Computed values

reduced-density amorphous InGaZnO₄ (ρ = 4.75 g cm⁻³), Zn atom (bonded to 4 O; 3.75 Å from the defect) at interstitial H (charge -1; as H on metal; nearest metals Ga at 1.7 Å, Zn at 1.7 Å, Zn at 3.4 Å, In at 3.6 Å and Zn at 3.6 Å) / r2SCAN meta-GGA (remark: not checked against measurements; a learned potential made the glass; usually not the lowest form at this charge; without the cell's charged background, about 0.2 eV higher per unit of positive charge; with the core hole its sign may differ) / initial-state Zn 1s core-level shift (CLS) from the mean Zn binding energy in the defect-free film: -0.60 eV / initial-state Zn 1s core-level shift (CLS) from the same atom's binding energy in the pristine structure: -0.10 eV
amorphous In-Ga-Zn oxide (In:Ga:Zn = 1:3:2), Zn atom (with a share of the trapped electrons; neighbours O at 1.97 and 2.02 Å; nearest metal In at 2.72 Å; 1.66 Å from the defect) at an O vacancy (charge 0; the missing O was bonded to 1 In, 1 Ga and 1 Zn; nearest metals Zn at 1.7 Å, In at 2.0 Å, Ga at 2.6 Å, Zn at 3.2 Å and Ga at 3.6 Å) / r2SCAN meta-GGA (remark: not checked against measurements; a learned potential made the glass; with the core hole its sign may differ) / initial-state Zn 1s core-level shift (CLS) from the mean Zn binding energy in the defect-free film: 0.82 eV / initial-state Zn 1s core-level shift (CLS) from the same atom's binding energy in the pristine structure: 0.53 eV
a-In–Ga–Zn–O with cation ratio In:Ga:Zn = 1:1:4, Zn atom (bonded to 3 O and 1 H; to 4 O without the defect; 1.69 Å from the defect) at an O vacancy holding two H (charge +2; as one H on metal and a hydroxyl; the missing O was bonded to 1 In and 3 Zn; nearest metals Zn at 1.9 Å, Zn at 2.0 Å, Zn at 2.4 Å, In at 2.6 Å and Ga at 3.1 Å) / r2SCAN meta-GGA (remark: not checked against measurements; a learned potential made the glass; without the cell's charged background, about 0.2 eV higher per unit of positive charge; with the core hole its sign may differ) / initial-state Zn 1s core-level shift (CLS) from the mean Zn binding energy in the defect-free film: 1.03 eV / initial-state Zn 1s core-level shift (CLS) from the same atom's binding energy in the pristine structure: 0.95 eV
amorphous In-Ga-Zn oxide (In:Ga:Zn = 1:3:6), Zn atom (bonded to 4 O; 3.92 Å from the defect) at an O vacancy holding one H (charge -1; as H on metal; the missing O was bonded to 1 Ga and 3 Zn; nearest metals Zn at 1.4 Å, Zn at 1.4 Å, Zn at 1.6 Å, Zn at 3.4 Å and Zn at 3.4 Å) / r2SCAN meta-GGA (remark: not checked against measurements; a learned potential made the glass; metals trap two of the electrons, and in HSE06 such forms are almost never as stable as charge +1; without the cell's charged background, about 0.2 eV higher per unit of positive charge; with the core hole its sign may differ) / initial-state Zn 1s core-level shift (CLS) from the mean Zn binding energy in the defect-free film: -0.02 eV / initial-state Zn 1s core-level shift (CLS) from the same atom's binding energy in the pristine structure: -0.13 eV